Simulation summary

ωB97M-V//ωB97X-D3(BJ) predicts that the gas-phase dissociation ZnH(OMe)⁻ → Zn(OMe) + H⁻ (remark: not checked against measurements; the ion is at best metastable) has a D(0 K) of 2.61 eV.

HSE06 gives an interstitial Al atom in molybdenite (molybdenum disulfide) (P63/mmc) (Δμi = 0 for all elements, relative to the elemental phases) (remark: a lower state may be missing; not checked against measurements) a defect formation energy E^f for a mid-gap Fermi level of 1.51 eV, a defect charge state q (EF at midgap) of 1 e, a formation energy at the VBM for charge state +3 of 0.21 eV, a formation energy at the VBM for charge state +2 of 0.35 eV and a formation energy at the VBM for charge state +1 of 0.79 eV.

PBEsol ΔSCF on r2SCAN+rVV10 geometries predicts that a C atom (bonded to H, 2 C and Ru, and to Mo of the surface; C-C 1.52 to 1.53 Å, C-Ru 2.12 Å, C-surface Mo 2.29 Å; one of 2 alike) of intact adsorbed (benzene)(1,3-cyclohexadiene)ruthenium on bare Mo(110) surface (surface coverage 0.89 nm⁻²) (remark: not checked against measurements; partly dissociated, with a bond stretched by over 18%) has a core-level C 1s binding-energy shift (relative to C bonded to H, 2 C and Ru in gaseous Ru(C6H6)(chd), 1.43, 1.52 and 2.16 Å from its heavy neighbours, after adding the adsorbate-free surface's work function) of -0.19 eV.

r2SCAN predicts that hydrogen trapped by the carbon vacancy in cubic titanium carbide (Fm-3m) (H at a site neighboring 6 Ti) has a shortest hydrogen-titanium distance of 2.28 Å and a distance from H to the nearest ideal C lattice site (vacant) of 0.00 Å.

detailed balance with unit sticking on rev-vdW-DF2 predicts that SiH3OC(CH3)(CHC(CH3)(O)) adsorbed on the Cu (111) facet (remark: this method missed its lab check on binding energies; a lower, chelated state may have been missed; some starts fell apart, so it may be short-lived) has a log10(k_des/s⁻¹) at 200 °C of 9.9, a log10(k_des/s⁻¹) at 300 °C of 11.1 and a log10(k_des/s⁻¹) at 400 °C of 12.0.

RPBE//rev-vdW-DF2 gives AlH2(dmap) adsorbed on Al-terminated θ-CuAl2(001) (dmap: 1-dimethylamino-2-propoxide) (remark: the same calculation in rev-vdW-DF2 missed its lab check on binding energies) a harmonic Gibbs free energy of adsorption at 10 Pa and 200 °C of 0.33 eV, a harmonic Gibbs free energy of adsorption at 10 Pa and 300 °C of 0.63 eV and a harmonic Gibbs free energy of adsorption at 10 Pa and 400 °C of 0.92 eV.

r2SCAN on r2SCAN+rVV10 geometries predicts that an N atom (in C8H25N4Zr; bonded to 2 C and Zr, and to Ga of the surface) of reacted Zr(NMe2)4 (turned into C8H25N4Zr (with H from the slab, on Ga and O)) on amorphous InGaZnO4 surface at a coverage of 6.9 OH per nm² (surface coverage 0.86 nm⁻²) (remark: one small patch, and a learned potential made the glass; the surface is metastable, as it has a lower form; other products may be lower) has an atoms-in-molecules (AIM) charge on N in the ground state of -1.26 e, a Bader atomic charge q(N) in the core-hole final state, hole charge counted of -1.20 e and an extra electrons in the adsorbate's Bader volumes with the core hole relative to the ground state (overestimate of charge transfer) of 0.25.

rev-vdW-DF2//r2SCAN+rVV10 predicts that HfCp2Cl2 adsorbed on hydroxylated monoclinic HfO2(-111), with 2.3 terminal OH and 2.3 bridging OH per nm² (non-dissociative adsorption, θ = 0.76 nm⁻²) (remark: not checked against measurements) has an adsorption energy (negative if bound) of -1.32 eV.

HSE06 on r2SCAN geometries predicts that an In atom (neighbours O at 2.13, 2.14, 2.16 and 2.17 Å; H at 1.84 Å; nearest metal In at 3.17 Å; 1.84 Å from the defect) at an O vacancy holding two H (charge 0; as two H on metals; the missing O was bonded to 4 In; nearest metals In at 2.2 Å, In at 2.2 Å, In at 2.2 Å, In at 2.3 Å and In at 3.7 Å) in amorphous multicomponent oxide with In, Ga and Zn cations in a mole ratio of 4:1:1 (remark: such values missed their lab check, which had only other elements; a learned potential made the glass; includes a lasting rearrangement of the glass) has a quadrupole coupling constant C_Q of ¹¹⁵In of 270 MHz and a quadrupolar asymmetry parameter ηQ of 0.55.

r2SCAN-D4/SMD//B3LYP-D4 predicts that the aqueous cleavage of the B-O bond of [B(OH)2F-OSiH3]⁻ (a cluster model of borosilicate glass) by water (helped by H3PO4) (microsolvated by 3 additional H2O, c(etchant) = 1 mol/L, dissociative path) (remark: this method missed its lab check; the change with temperature is unreliable) has a log10 of the pseudo-first-order Eyring rate constant per bond in s⁻¹ at 80 °C and 1 mol/L etchant of 8.7 and a log10 of the pseudo-first-order Eyring rate constant per bond in s⁻¹ at 160 °C and 1 mol/L etchant of 7.8.

rev-vdW-DF2//r2SCAN+rVV10 predicts that SiMe4 adsorbed on Si(100)-(2×1), with one OH and one H on each dimer, and every OH on the same side of the row (non-dissociative adsorption, θ = 0.85 nm⁻²) (remark: not checked against measurements) has an adsorption energy (negative if bound) of -0.36 eV.

r2SCAN with HSE06 band edges gives interstitial N in CuAu-ordered GaAlAs2 (P-4m2) (an ordered alloy) (remark: a lower state may be missing; such peaks were too low in GaN) a free-to-bound emission peak (radiative hole capture, initial q = -1) of 0.54 eV.

r2SCAN+rVV10 gives tetrakis(dimethylamido)titanium adsorbed on a full inhibitor layer of acetylacetone (enol) (bound by Hacac + NH2* → C5H7O2* + NH3; 3.4 per nm²) on a-Si3N4 slab terminated by NH2 (4.3 nm⁻²) and NH (4.3 nm⁻²) (surface cell area 1.16 nm²) (remark: one patch of a glass that a learned potential made; the slab has a lower form) a smallest adsorbate–inhibitor H–H separation of 2.08 Å, a vertical distance of the precursor's Ti above the undisturbed layer's highest heavy atom of 2.7 Å and a net charge of the adsorbed molecule by Bader charge analysis of 0.02 e.

r2SCAN+rVV10//rev-vdW-DF2 predicts that N/Ti-terminated TiN(100) with adsorbed TiNI2 (remark: the same calculation in rev-vdW-DF2 missed its lab check) has a reaction energy to form it from solid titanium and gaseous HI, NH3 and H2 of -5.15 eV.

harmonic transition-state theory on optB88-vdW//rev-vdW-DF2 predicts that cleavage of hydrogen from surface-bound CH3CH, with CH3C and H both staying adsorbed, on tetragonal WSi2(112) terminated by silicon (remark: the same calculation in rev-vdW-DF2 missed its lab check on barriers) has a log10 of the backward rate constant in site⁻¹ s⁻¹ at 300 °C and unit coverages of 3.3.

PBE0-D3(BJ)//ωB97X-D3(BJ) gives the gas-phase dissociative electron attachment e⁻ + SbPhCl2 → SbCl2⁻ + Ph (remark: not checked against measurements; a ground state's spin is unsure) a thermochemical threshold Eth(0 K) of 1.06 eV.